Calculated properties

At the BEEF-vdW on rev-vdW-DF2 geometries level, an ordered monolayer of the amine C4H11N (R-NH2 → RNH2*, R = butyl) on bare Cu(110) (4.46 molecules per nm², 2 per cell) (remark: not checked against measurements) shows a work function of the uncoated surface of 4.65 eV.
At the BEEF-vdW on rev-vdW-DF2 geometries level, an ordered monolayer of the amine C8H19N (R-NH2 → RNH2*, R = octyl) on clean Ni(111) (5.5 molecules per nm², 2 per cell) (remark: not checked against measurements) shows a work function of the uncoated surface of 5.28 eV.
At the optB88-vdW on rev-vdW-DF2 geometries level, an ordered monolayer of the amine C6H7N (R-NH2 → RNH2*, R = phenyl) on bare Ru(10-10) (3.49 molecules per nm², 2 per cell) (remark: not checked against measurements; noisy by about 0.05 eV) shows a work function of the uncoated surface of 5.04 eV.
At the optB88-vdW on rev-vdW-DF2 geometries level, an ordered monolayer of the thiol C10H5F17S (R-SH → RS* + ½ H2, R = 1H,1H,2H,2H-perfluorodecyl) on clean ZrN(100) surface (3.18 molecules per nm², 2 per cell) (remark: not checked against measurements; noisy by about 0.05 eV) shows a work function of the uncoated surface of 2.71 eV.
At the BEEF-vdW on rev-vdW-DF2 geometries level, an ordered monolayer of the phosphonic acid C2H7O3P (R-PO(OH)2 → RPO3H* + ½ H2, R = ethyl) on clean Al(111) (3.63 molecules per nm², 1 per cell) (remark: not checked against measurements) shows a work function of the uncoated surface of 4.29 eV.
According to optB88-vdW on rev-vdW-DF2 geometries, an ordered monolayer of the carboxylic acid C12H22O2 (R-COOH → RCOO* + ½ H2, R = undec-10-enyl) on clean TiN(100) surface (3.74 molecules per nm², 1 per cell) (remark: not checked against measurements; noisy by about 0.05 eV) has a work function of the uncoated surface of 3.20 eV.
According to rev-vdW-DF2, an ordered monolayer of the sulfonic acid C6H6O3S (R-SO3H → RSO3* + H*, R = phenyl, H* on a surface anion) on clean RuO2(110) surface (2.55 molecules per nm², 1 per cell) (remark: not checked against measurements; r2SCAN+rVV10's magnetism here may be an artefact) has a work function of the uncoated surface of 5.67 eV.
According to r2SCAN+rVV10 on rev-vdW-DF2 geometries, an ordered monolayer of the alkyne C6H10 (R-C≡CH → RCC* + ½ H2, R = butyl) on bare Ir(111) (3.93 molecules per nm², 1 per cell) (remark: not checked against measurements) has a work function of the uncoated surface of 5.63 eV.